Q: What does DFT-r2SCAN give for Nb4SnB2S (P-6m2)?
A: The closest Nb–B contact distance is 2.25 Å, the closest Nb–S contact distance is 2.58 Å and the closest Nb–Sn contact distance is 2.98 Å.

Task: estimate the r2SCAN+U result for Mn2Nd5O12 (#12).
Answer: closest Mn–O contact distance 1.88 Å and closest Nd–O contact distance 2.37 Å